Simulation summary

At the r2SCAN level, the Sc-S pair (Sc_Hf–S_O) in baddeleyite-type hafnia (charge -1, on the O site with 3 Hf at 2.04 to 2.14 Å) shows a QTAIM charge of a single Hf atom 3.9 Å away from the defect centre of 2.64 e and a QTAIM charge of a single O atom 4.8 Å away from the defect centre of -1.29 e.